First-principles data

cubic In2 Pd1 Rh1 (space group Fm-3m, no. 225)
functional: PET-OMat-S (machine-learned potential)
relative energy E$_{rel}$ vs. the P4/mmm (form 1) polymorph: 13.21 meV per atom